Simulation summary

| crystal | symmetry | case | method | remark | result |
|---|---|---|---|---|---|
| hexagonal YSc$_2$Al$_6$ | No. 191 | (10-10) face, film thickness 13.4 Å | hybrid DFT (HSE06) | - | work function 4.46 eV |
| trigonal Cd$_2$Zn$_6$S$_5$Se$_3$ | No. 156 | neutral selenium-on-sulfur antisite (site 2 of 5), 48-site supercell, all Δμ = 0 relative to the elemental phases | r2SCAN+SOC | doubtful: it includes the strain energy of another functional's geometry | formation energy 0.19 eV |
| orthorhombic Y$_4$MnGe$_8$ | No. 25 | - | DFT (PBEsol) | - | lattice constant a 3.965 Å; lattice constant b 4.122 Å; lattice constant c 15.76 Å |
| Ir2Pt | I4/mmm | (100) surface, 5.5 Å film | DFT (r2SCAN) | - | density of states within about 0.2 eV of the Fermi level 1.516 states/eV per atom |
| tetragonal Cd$_4$MnS$_4$Se | No. 82 | - | HISS | - | largest spin moment on one atom 4.536 μB |
| TiNiGe2 | P4/nmm | (100) surface, 3.7 Å film | DFT (r2SCAN) | - | work function 4.60 eV |
| tetragonal SrMg$_2$Ir$_2$ | No. 139 | - | hybrid DFT (HSE06) | doubtful: it includes the strain energy of another functional's geometry | formation energy -0.26 eV per atom |
| TaNbWMo | P4mm | - | DFT (LDA) | doubtful: it includes the strain energy of another functional's geometry | formation energy -0.11 eV per atom |
| Hf2NbAg | P4/mmm | - | HISS | - | calculated band gap 0.00 eV |
| triclinic Zr$_5$N$_2$ | No. 2 | - | DFT (PBEsol) | - | density of states within about 0.4 eV of the Fermi level 0.710 states/eV per atom |
| triclinic LiCl$_2$ | No. 2 | (1 0 0) face, film thickness 10.5 Å | DFT (r2SCAN) | - | calculated band gap 3.17 eV |
| trigonal EuCd$_2$Sb$_2$ | No. 164 | neutral cadmium-on-europium antisite, 30-site supercell | DFT (PBEsol) | - | mean outward shift of the defect site's first shell of neighbours -0.129 Å; largest shift of a host atom 0.129 Å |
| rhombohedral Sb$_2$Se$_2$Te | No. 160 | germanium incorporated on the selenium sublattice (6-fold site), site fraction 1/14 | HSE06+D3(BJ) | doubtful: it includes the strain energy of another functional's geometry | substitution energy 1.96 eV |
| monoclinic PdSnSe$_3$ | No. 12 | gallium incorporated on the palladium sublattice, site fraction 1/6 | mTASK | - | net spin moment of the cell 1 μB; largest spin moment on one atom 0.253 μB |
| Cd5ZnS4Se2 | Pmm2 | - | PET-OMat-S (machine-learned potential) | - | shear modulus (Hill average) 18.64 GPa; Young's modulus (Hill average) 49.91 GPa; Poisson's ratio (Hill average) 0.339; longitudinal speed of sound in a polycrystal 3.987 km/s; transverse speed of sound in a polycrystal 1.968 km/s; elastic Debye temperature 221.2 K |
| HfIr3B4 | P63/m | neutral B-on-Ir antisite, 32-atom cell | rev-vdW-DF2 | - | density of states within about 0.4 eV of the Fermi level 0.234 states/eV per atom |
| tetragonal Nb$_5$S$_4$ | No. 87 | (1 0 1) face, film thickness 12.5 Å | MS-B86bl | doubtful: it includes the strain energy of another functional's geometry | surface energy 1.38 J/m² |
| tetragonal Fr$_4$HfTe$_4$ | No. 121 | (1 1 0) face, film thickness 16.4 Å | hybrid DFT (HSE06) | - | electron affinity 1.69 eV |
| Zr2Sb | I4/mmm | (100) surface, 6.1 Å film | hybrid DFT (HSE06) | - | calculated band gap 0.00 eV |
| orthorhombic V$_2$FeGa | No. 40 | - | DFT (r2SCAN) | - | elastic Debye temperature 536.9 K |
| orthorhombic Ga$_7$AlAs$_8$ | No. 35 | germanium incorporated on the arsenic sublattice (site 1 of 4), site fraction 1/16 | DFT (LDA) | doubtful: it includes the strain energy of another functional's geometry | substitution energy 1.02 eV |
| hexagonal Nb$_3$S$_4$ | No. 176 | nickel incorporated on the niobium sublattice, site fraction 1/12 | DFT (r2SCAN) | - | lattice constant a 9.634 Å; lattice constant c 3.403 Å; mean distance from the doped site to its 8 nearest neighbours 2.627 Å; change in volume per atom 0.766 % |
| Ti9Fe2Au16 | C2/m | far pair | DFT (LDA) | - | density of states within about 0.4 eV of the Fermi level 0.487 states/eV per atom |
| cubic Ga$_4$PSb$_3$ | No. 215 | - | rSCAN | doubtful: the cell isn't fully relaxed | formation energy -0.25 eV per atom |